Computed values

According to HSE06 on r²SCAN geometries, an In atom (with a share of the trapped electrons; neighbours O at 2.11, 2.18, 2.18 and 2.46 Å; nearest metal In at 2.84 Å; 4.25 Å from the defect) at interstitial H (charge -1; as a hydroxyl; nearest metals Zn at 2.4 Å, Zn at 2.5 Å, In at 2.6 Å, Zn at 3.0 Å and Ga at 3.4 Å) in amorphous InGaZnO4 (remark: such values missed their lab check, which had only other elements; a learned potential made the glass; metals trap two of the electrons, and in HSE06 such forms are almost never as stable as charge +1) has a ¹¹⁵In NQCC (C_Q) of -237 MHz and a quadrupolar asymmetry parameter η<sub>Q</sub> of 0.47.
According to HSE06 on r²SCAN geometries, an In atom (bonded to 6 O; 3.53 Å from the defect) at an O vacancy (charge 0; the missing O was bonded to 3 In and 1 Zn; nearest metals In at 1.7 Å, In at 1.9 Å, Zn at 2.2 Å, In at 2.7 Å and In at 3.5 Å) in amorphous In-Ga-Zn-O (In:Ga:Zn = 5:1:3) (remark: such values missed their lab check, which had only other elements; a learned potential made the glass) has a ¹¹⁵In NQCC (C_Q) of -270 MHz.
According to HSE06 on r²SCAN geometries, an In atom (bonded to 4 O; to 5 O without the defect; 2.57 Å from the defect) at an O vacancy holding two H (charge +2; as one H on metal and a hydroxyl; the missing O was bonded to 4 In; nearest metals In at 2.1 Å, In at 2.3 Å, In at 2.6 Å, In at 2.6 Å and In at 3.3 Å) in amorphous In-Ga-Zn-O (In:Ga:Zn = 4:2:3) (remark: such values missed their lab check, which had only other elements; a learned potential made the glass) has a ¹¹⁵In NQCC (C_Q) of 184 MHz.
At the r²SCAN with semicore states level, an In atom (bonded to 6 O at 2.05 to 2.38 Å) in amorphous InZnO_x (In/Zn = 5/1) (sample 1, generated by quenching, no defect introduced) (remark: such values missed their lab check, which had only other elements; a learned potential made the glass) shows a ¹¹⁵In NQCC (C_Q) of -287 MHz.
According to LAK on r²SCAN geometries, an In atom (bonded to 5 O; to 4 O without the defect; 3.53 Å from the defect) at an O vacancy holding one H (charge +1; as H on metal; the missing O was bonded to 3 In and 1 Zn; nearest metals Zn at 1.9 Å, In at 2.2 Å, In at 2.4 Å, In at 2.6 Å and In at 3.5 Å) in amorphous In-Ga-Zn oxide (In:Ga:Zn = 2:1:1) (remark: such values missed their lab check, which had only other elements; a learned potential made the glass) has a ¹¹⁵In NQCC (C_Q) of 259 MHz.
According to r²SCAN with semicore states, an In atom (bonded to 6 O at 2.12 to 2.42 Å) in amorphous In-Ga-Zn-O (In:Ga:Zn = 3:1:2) (sample 6, generated by quenching, no defect introduced) (remark: such values missed their lab check, which had only other elements; a learned potential made the glass) has a ¹¹⁵In NQCC (C_Q) of -115 MHz.
According to LAK on r²SCAN geometries, an In atom (bonded to 5 O at 2.02 to 2.42 Å) in amorphous InGaO_x (In/Ga = 1/1) (sample 1, generated by quenching, no defect introduced) (remark: such values missed their lab check, which had only other elements; a learned potential made the glass) has a ¹¹⁵In NQCC (C_Q) of 304 MHz.
According to r²SCAN, an In atom (bonded to 6 O; to 5 O without the defect; 3.02 Å from the defect) at an O vacancy (charge +2; the missing O was bonded to 3 In; nearest metals In at 2.2 Å, In at 2.9 Å, In at 3.0 Å, Zn at 3.1 Å and Ga at 3.6 Å) in amorphous In-Ga-Zn oxide (In:Ga:Zn = 2:1:2) (remark: such values missed their lab check, which had only other elements; a learned potential made the glass) has a ¹¹⁵In NQCC (C_Q) of -309 MHz and a quadrupolar asymmetry parameter η<sub>Q</sub> of 0.57.
At the LAK on r²SCAN geometries level, an In atom (bonded to 6 O; 2.72 Å from the defect) at an O vacancy holding two H (charge +2; as one H on metal and a hydroxyl; the missing O was bonded to 1 In and 2 Ga; nearest metals In at 1.8 Å, Ga at 1.8 Å, Ga at 2.7 Å, Ga at 2.9 Å and Ga at 3.5 Å) in amorphous In-Ga oxide (In:Ga = 3:1) (remark: such values missed their lab check, which had only other elements; a learned potential made the glass) shows a ¹¹⁵In NQCC (C_Q) of 197 MHz.
According to LAK on r²SCAN geometries, an In atom (bonded to 5 O; to 6 O without the defect; 3.99 Å from the defect) at an O vacancy (charge +2; the missing O was bonded to 3 In; nearest metals In at 2.1 Å, In at 2.5 Å, In at 3.3 Å, In at 3.4 Å and In at 3.5 Å) in amorphous In2O3 (remark: such values missed their lab check, which had only other elements; a learned potential made the glass; includes a lasting rearrangement of the glass) has a ¹¹⁵In NQCC (C_Q) of 98 MHz.
At the LAK on r²SCAN geometries level, an In atom (bonded to 6 O; 3.80 Å from the defect) at interstitial H (charge -1; as H on metal; nearest metals In at 1.8 Å, In at 1.9 Å, Ga at 3.1 Å, Ga at 3.3 Å and In at 3.3 Å) in amorphous In-Ga-Zn-O (In:Ga:Zn = 10:1:1) (remark: such values missed their lab check, which had only other elements; a learned potential made the glass; usually not the lowest form at this charge; includes a lasting rearrangement of the glass) shows a ¹¹⁵In NQCC (C_Q) of 358 MHz.
According to r²SCAN, an In atom (bonded to 5 O; 3.99 Å from the defect) at an O vacancy holding one H (charge -1; as H on metal; the missing O was bonded to 1 In and 3 Zn; nearest metals Zn at 2.0 Å, Zn at 2.1 Å, Zn at 2.4 Å, In at 2.5 Å and Zn at 3.1 Å) in amorphous In-Zn oxide (In:Zn = 1:3) (remark: such values missed their lab check, which had only other elements; a learned potential made the glass; it may ionize in a larger cell; metals trap two of the electrons, and in HSE06 such forms are almost never as stable as charge +1; includes a lasting rearrangement of the glass) has a ¹¹⁵In NQCC (C_Q) of -150 MHz and a quadrupolar asymmetry parameter η<sub>Q</sub> of 0.78.
At the HSE06 on r²SCAN geometries level, an In atom (bonded to 5 O; 2.72 Å from the defect) at interstitial H (charge +1; as a hydroxyl; nearest metals Zn at 2.5 Å, In at 2.6 Å, In at 2.7 Å, In at 3.1 Å and Ga at 3.2 Å) in amorphous In-Ga-Zn-O (In:Ga:Zn = 5:1:6) (remark: such values missed their lab check, which had only other elements; a learned potential made the glass) shows a ¹¹⁵In NQCC (C_Q) of -210 MHz.
According to LAK on r²SCAN geometries, an In atom (bonded to 6 O at 2.11 to 2.23 Å) in amorphous In-Ga-Zn-O (In:Ga:Zn = 3:2:1) (sample 2, generated by quenching, no defect introduced) (remark: such values missed their lab check, which had only other elements; a learned potential made the glass) has a ¹¹⁵In NQCC (C_Q) of -119 MHz.
At the r²SCAN level, an In atom (neighbours O at 2.11, 2.12, 2.17, 2.34 and 2.39 Å; H at 1.89 Å; nearest metal Zn at 2.94 Å; 1.89 Å from the defect) at interstitial H (charge -1; as H on metal; nearest metals In at 1.9 Å, In at 2.0 Å, In at 2.2 Å, Zn at 2.9 Å and Ga at 3.2 Å) in amorphous In-Ga-Zn-O (In:Ga:Zn = 2:2:1) (remark: such values missed their lab check, which had only other elements; a learned potential made the glass; usually not the lowest form at this charge) shows a ¹¹⁵In NQCC (C_Q) of -173 MHz and a quadrupolar asymmetry parameter η<sub>Q</sub> of 0.60.
At the HSE06 on r²SCAN geometries level, an In atom (bonded to 5 O; 3.69 Å from the defect) at an O vacancy (charge +2; the missing O was bonded to 2 In and 1 Ga; nearest metals Ga at 1.8 Å, In at 2.5 Å, In at 2.6 Å, In at 2.9 Å and In at 3.4 Å) in amorphous InGaO_x (In/Ga = 2/1) (remark: such values missed their lab check, which had only other elements; a learned potential made the glass; includes a lasting rearrangement of the glass) shows a ¹¹⁵In NQCC (C_Q) of -293 MHz.